NpTlBr4 in C2/c by r²SCAN+rVV10 → exfoliation energy 10.9 meV/Å², exfoliation energy 69 meV/atom, layer ionisation energy 5.61 eV